Compound; Space group; Case; Functional; Mean isomer shift against Ru metal [mm/s]
NiRu4Ir5; P4/mmm; 99Ru Mössbauer spectrum; r2SCAN; -0.11
P4Ru6Y; P-6m2; 99Ru Mössbauer spectroscopy; r2SCAN; -0.44
CaRu4Si2; Cmmm; 99Ru Mössbauer spectrum; r2SCAN; -0.07
Rh3Ru3V2; Pmmm; 99Ru Mössbauer spectroscopy; r2SCAN; 0.04
CoRu4Zr5; P4/mmm; 99Ru Mössbauer spectroscopy; r2SCAN; -0.02
NiRu5Y6; Cmmm; 99Ru Mössbauer spectroscopy; r2SCAN; -0.18
CrRu5Zr6; Immm; 99Ru Mössbauer spectroscopy; r2SCAN; -0.03
CuRu3Sc4; P4/mmm; 99Ru Mössbauer spectroscopy; r2SCAN; -0.05